{"compound": "InGa2AlSb4", "space_group": "P-4m2", "system": "neutral In-on-Al antisite, 32-atom cell, from the pure elements", "method": "MACE-MPA-0+D3(BJ) (machine-learned potential)", "formation energy E_f [eV]": 0.14}